Simulation summary

With r2SCAN, we obtain for trigonal Co₇Ge₂Si₂ (P3m1) a density of states within about 0.4 eV of the Fermi level of 0.795 states/eV per atom, a spin polarisation near the Fermi level of -42.80 % and a largest spin moment on one atom of 1.531 μB.
With revPBE+U, we obtain for KEuPd5Zn5 (Cmm2) (remark: doubtful) a density of states within about 0.4 eV of the Fermi level of 0.375 states/eV per atom and a spin polarisation near the Fermi level of 2.04 %.
With LDA (VWN), we obtain for Zr6CN5 (C2/m) (+1.5% biaxial strain in the (010) plane) a density of states within about 0.4 eV of the Fermi level of 0.307 states/eV per atom.
With BLYP, we obtain for rhombohedral VCoNiSi₃ (R3m) (uniaxially strained by +3.6% along [0001], zero transverse strain) a density of states within about 0.4 eV of the Fermi level of 0.579 states/eV per atom.
Calculations on hexagonal tungsten mononitride (P6₃mc) (uniaxially strained by +2% along [0001], zero transverse strain) with PBEsol yield a density of states within about 0.4 eV of the Fermi level of 0.413 states/eV per atom, an energy relative to the unstrained cell of 9.112 meV/atom and a uniaxial stress, positive in tension of 14.78 GPa.
Calculations on orthorhombic ScNbC₂ (Pmma) (same cell size and shape as ScNbB₂) with PBEsol yield a density of states within about 0.4 eV of the Fermi level of 0.175 states/eV per atom.
Calculations on Co3NiSi8 (Pmmm) (+3% biaxial strain in the (001) plane) with r2SCAN (remark: doubtful: the average over energy may be far from the value at the Fermi level itself, and can even change the other way) yield a density of states within about 0.4 eV of the Fermi level of 0.262 states/eV per atom.
Calculations on tetragonal Fe₂IrPd (P4/mmm) (biaxially strained by +1.6% in the (001) plane, cell otherwise fixed) with revPBE (remark: doubtful: the average over energy may be far from the value at the Fermi level itself, and can even change the other way) yield a density of states within about 0.4 eV of the Fermi level of 0.767 states/eV per atom.
With PBE, we obtain for orthorhombic CrTi₂TaC₄ (Cmmm) (uniaxially strained by -2% along [001]) a density of states within about 0.4 eV of the Fermi level of 0.311 states/eV per atom, a largest spin moment on one atom of 1.456 μB, an energy relative to the unstrained cell of 6.453 meV/atom and a uniaxial stress, positive in tension of -9.808 GPa.
Calculations on orthorhombic MnRhSi (Pnma) with PBE yield a density of states within about 0.4 eV of the Fermi level of 0.512 states/eV per atom, a spin polarisation near the Fermi level of -27.15 % and a largest spin moment on one atom of 3.691 μB.
With PBEsol, we obtain for rhombohedral Fe₅NiO₈ (R3̄m) (remark: not the ground state; doubtful) a density of states within about 0.4 eV of the Fermi level of 0.850 states/eV per atom, a spin polarisation near the Fermi level of -18.48 % and a largest spin moment on one atom of 3.623 μB.
Calculations on FePt2Ni9 (P4/mmm) with WC yield a density of states within about 0.4 eV of the Fermi level of 1.225 states/eV per atom, a spin polarisation near the Fermi level of -53.37 % and a largest spin moment on one atom of 2.904 μB.
With AM05, we obtain for TaNbMo2C2 (P3m1) (P3m1 order with 20% unlike pairs) a density of states within about 0.4 eV of the Fermi level of 0.400 states/eV per atom.
With PBEsol, we obtain for rhombohedral RuCo₂NiSi₈ (R3m) (uniaxially strained by -1.5% along [112̄0]) a density of states within about 0.4 eV of the Fermi level of 0.313 states/eV per atom, an energy relative to the unstrained cell of 1.348 meV/atom and a uniaxial stress, positive in tension of -2.159 GPa.
Calculations on orthorhombic Nb₃VO₈ (Cmmm) (uniaxially strained by -3% along [010], zero transverse strain) with r2SCAN (remark: not the ground state) yield a density of states within about 0.4 eV of the Fermi level of 0.286 states/eV per atom, a spin polarisation near the Fermi level of 60.28 %, an energy relative to the unstrained cell of 16.27 meV/atom and a uniaxial stress, positive in tension of -15.73 GPa.
Calculations on monoclinic Nb₃TiO₈ (P2/m) with LDA yield a density of states within about 0.4 eV of the Fermi level of 0.462 states/eV per atom.
Calculations on tetragonal La₃TiAl₂O₉ (P4/mmm) with r2SCAN yield a density of states within about 0.4 eV of the Fermi level of 0.159 states/eV per atom, a spin polarisation near the Fermi level of 49.79 % and a largest spin moment on one atom of 0.586 μB.
Calculations on monoclinic Ta₄WTi₂C₇ (Cm) (-2.4% equibiaxial strain in (001)) with LDA (remark: doubtful: the average over energy may be far from the value at the Fermi level itself, and can even change the other way) yield a density of states within about 0.4 eV of the Fermi level of 0.316 states/eV per atom.
With PBEsol, we obtain for Si8C7Ge (Pm) (-1.5% uniaxial strain along [010]) a density of states within about 0.4 eV of the Fermi level of 0.093 states/eV per atom, an energy relative to the unstrained cell of 2.917 meV/atom and a uniaxial stress, positive in tension of -5.108 GPa.
With WC, we obtain for Sn2Pb4C3Ge3 (P3m1) a density of states within about 0.4 eV of the Fermi level of 0.324 states/eV per atom.
With PBEsol, we obtain for monoclinic ordered Sn₀.₂₅Si₀.₂₅Ge₀.₅ (Pm) (+1.5% equibiaxial strain in (100)) a density of states within about 0.4 eV of the Fermi level of 0.082 states/eV per atom.
Calculations on tetragonal pentamolybdenum trisilicide (I4/mcm) (same cell size and shape as Ta₅Si₃) with optB88-vdW yield a density of states within about 0.4 eV of the Fermi level of 1.027 states/eV per atom.
With PBEsol, we obtain for orthorhombic Fe₃NiB₄ (Pmn2₁) (+1.5% equibiaxial strain in (100)) a density of states within about 0.4 eV of the Fermi level of 0.639 states/eV per atom, a spin polarisation near the Fermi level of -47.33 %, a largest spin moment on one atom of 1.201 μB and a mean in-plane stress, positive in tension of 6.487 GPa.
With PBE, we obtain for monoclinic Ti₇NiSi₈ (Pm) a density of states within about 0.4 eV of the Fermi level of 0.576 states/eV per atom.
Calculations on hexagonal Hf₄C₃Si (P6₃/mmc) with PBEsol (remark: doubtful) yield a density of states within about 0.4 eV of the Fermi level of 0.196 states/eV per atom.
With r2SCAN, we obtain for hexagonal ZrOs₂ (P6₃/mmc) (at p = 1.5 GPa) a density of states within about 0.4 eV of the Fermi level of 0.845 states/eV per atom.
Calculations on monoclinic WReS₄ (Pm) with PBEsol yield a density of states within about 0.4 eV of the Fermi level of 0.307 states/eV per atom.
Calculations on rhombohedral TiNb₆N₇ (R3̄m) with r2SCAN yield a density of states within about 0.4 eV of the Fermi level of 0.454 states/eV per atom.
Calculations on orthorhombic TiWSn₄ (Fdd2) (+4.5% equibiaxial strain in (001)) with PBEsol yield a density of states within about 0.4 eV of the Fermi level of 0.622 states/eV per atom, an energy relative to the unstrained cell of 49.55 meV/atom and a mean in-plane stress, positive in tension of 7.801 GPa.
With optB88-vdW, we obtain for tetragonal Sr₂ZrRuO₆ (P4/mbm) a density of states within about 0.4 eV of the Fermi level of 0.429 states/eV per atom.
With LDA, we obtain for orthorhombic Fe₂Co₃Ni₃ (Pmc2₁) a density of states within about 0.4 eV of the Fermi level of 1.014 states/eV per atom, a spin polarisation near the Fermi level of -30.48 % and a largest spin moment on one atom of 2.632 μB.
With LDA, we obtain for orthorhombic CdSnTe₂ (Cmmm) (strained +4.5% in shear between [010] and [001]) (remark: doubtful) a density of states within about 0.4 eV of the Fermi level of 0.215 states/eV per atom.